formula	symmetry	case	experiment	theory	result
shandite Rh3Sn2S2	R-3m	-	-	DFT-PBE	N(E) within ~0.4 eV of E$_{F}$ 0.472 states/eV per atom
ZrSiO$_{4}$ (zirconium silicate)	I4$_{1}$/amd	(110) surface, d$_{slab}$ = 4.7 Å	-	PBE0@PBE	ionization potential (IP) 9.4 eV
Ti$_{4}$Nb$_{3}$Al$_{9}$	P4/mmm	hafnium-for-titanium substitution (HfTi) (site 2 of 3), 1/8 substitution	-	r2SCAN+rVV10	N(E) within ~0.4 eV of E$_{F}$ 0.567 states/eV per atom
GeSb2Te4	R3m	-	GeSb2Te4 (layered tetradymite-like, R-3m): formation enthalpy -79.14 kJ/mol (298 K, silver-saturated, extrapolated from 455-505 K, EMF of galvanic cells)	optB88-vdW	formation energy from the elements -0.1 eV/atom
ordered W$_{0.5}$Mo$_{0.5}$Si$_{2}$	P2$_{1}$/m	-	-	DFT-PBEsol	formation energy from the elements -0.5 eV/atom
ordered GaP$_{0.5}$As$_{0.5}$	P3m1	(11$\bar{2}$0) surface, d$_{slab}$ = 5.9 Å	-	DFT-PBEsol	ionization potential (IP) 5.5 eV
δ-gallium selenide	-	ultrathin sheet, layer count 3	-	PBE+D3(BJ)	mean distance to the closest neighbouring atom 2.461 Å; thickness excluding van der Waals radii 20.73 Å; average layer-to-layer distance 7.958 Å
Cd$_{4}$ZnS$_{3}$Se$_{2}$	Cm	-	-	DFT-PBE	hole conductivity effective mass (directional harmonic mean) 0.278 m_e